[r²SCAN+rVV10] hydroxylated anatase TiO2(001) at a terminal OH coverage of 4.7 nm⁻², surface O atom (bonded to H and Ti, and to Mo of the adsorbate; 0.4 Å above the adsorbate-free surface's top heavy atom) beside the adsorbed product of the step O-H* + MoO2Cl2 → O-MoO2Cl* + HCl, θ = 0.78 nm⁻² (remark: the real surface's full reconstruction is left out; the product may have lower forms): internuclear distance of the oxygen-hydrogen bond = 0.96 Å, internuclear distance of the oxygen-titanium bond = 1.99 Å, O–Mo(ads) bond length = 2.07 Å
[r²SCAN+rVV10] (10-10) surface of AlN with one OH group bound to each outermost aluminum atom and one hydrogen atom to each outermost nitrogen atom, surface O atom (bonded to H and Al, and to In of the adsorbate; donating an H bond to O; level with the adsorbate-free surface's top heavy atom) beside the adsorbed product of the step O-H* + InMe3 → O-InMe2* + CH4, θ = 1.08 nm⁻² (remark: the surface is metastable, as it has a lower form; the product may have lower forms): internuclear distance of the oxygen-hydrogen bond = 0.98 Å, internuclear distance of the oxygen-aluminum bond = 1.77 Å, O–In(ads) bond length = 2.32 Å, H···O distance as donor D in D–H···O = 1.99 Å
[r²SCAN+rVV10] hydroxylated m-ZrO2(-111) slab with 4.5 bridge-bonded OH per nm² of surface, surface O atom (bonded to H and Zr, and to Si of the adsorbate; 0.9 Å above the adsorbate-free surface's top heavy atom) beside intact adsorbed SiH3(NiPr2), θ = 0.75 nm⁻² (remark: a bond of the surface opens): internuclear distance of the oxygen-hydrogen bond = 0.96 Å, internuclear distance of the oxygen-zirconium bond = 2.22 Å, O–Si(ads) bond length = 1.83 Å
[r²SCAN+rVV10] fluorine-terminated m-HfO2(001) with a bridging F density of 7.6 nm⁻², surface O atom (bonded to H and 2 Hf; 0.2 Å below the adsorbate-free surface's top heavy atom) beside reacted HCl (split into Cl (on Hf) and H (on O)), θ = 0.95 nm⁻² (remark: one of several forms of this termination; the surface is metastable, as it has a lower form; other products may be lower): internuclear distance of the oxygen-hydrogen bond = 0.97 Å, length of the shortest oxygen–hafnium bond = 2.08 Å, maximum O–Hf bond length = 2.12 Å
[r²SCAN+rVV10] Si0.5Ge0.5(100), with OH on each dimer's Si and H on its Ge, on alternate sides of the row, surface O atom (bonded to H, and to Al of the adsorbate; accepting an H bond from O; 1.0 Å above the adsorbate-free surface's top heavy atom) beside reacted AlMe2(OiPr) (turned into C5H14AlO2 (with OH from the slab, on Si)), coverage 0.82 per nm² (remark: one random arrangement of the alloy; other products may be lower): internuclear distance of the oxygen-hydrogen bond = 0.96 Å, O–Al(ads) bond length = 1.77 Å, H···acceptor distance of the hydrogen bond accepted from O = 1.75 Å
[r²SCAN+rVV10] hydroxylated (0001) surface of α-Al2O3 with a bridging OH density of 15.3 nm⁻², surface O atom (bonded to H and Al, and to Nb of the adsorbate; donating 2 H bonds to O; 0.2 Å above the adsorbate-free surface's top heavy atom) beside intact adsorbed Nb(OEt)5, θ = 0.73 nm⁻²: internuclear distance of the oxygen-hydrogen bond = 0.99 Å, internuclear distance of the oxygen-aluminum bond = 1.91 Å, O–Nb(ads) bond length = 2.23 Å, closest H···O contact among donated hydrogen bonds = 1.94 Å
[r²SCAN+rVV10] Ge(100)-(2×1):H,OH with one of each on every dimer and all OH along the same edge of the row, O atom (in C5H2F6O2; bonded to H and C; accepting an H bond from O, donating an H bond to O) of reacted hexafluoroacetylacetone (enol) (turned into C5H3F6O3 (with OH from the slab, on Ge)), θ = 0.78 nm⁻² (remark: other products may be lower): internuclear distance of the oxygen-hydrogen bond = 0.99 Å, internuclear distance of the oxygen-carbon bond = 1.35 Å, H···acceptor distance of the hydrogen bond accepted from O = 1.86 Å, H···O distance as donor D in D–H···O = 1.73 Å, height above the topmost non-hydrogen atom of the adsorbate-free surface = 1.4 Å
[r²SCAN+rVV10] OH-terminated β-Ga2O3(010) with 5.8 terminal and 5.8 bridging hydroxyls per nm², surface O atom (bonded to H and Ga, and to Ga of the adsorbate; 0.3 Å below the adsorbate-free surface's top heavy atom) beside the adsorbed product of the step O-GaEt2* + H2O → O-GaEt(OH)* + C2H6 (earlier: GaEt3 binds at O-H and loses Et as C2H6), θ = 0.73 nm⁻² (remark: the product may have lower forms): internuclear distance of the oxygen-hydrogen bond = 0.96 Å, internuclear distance of the oxygen-gallium bond = 1.96 Å, O–Ga(ads) bond length = 1.96 Å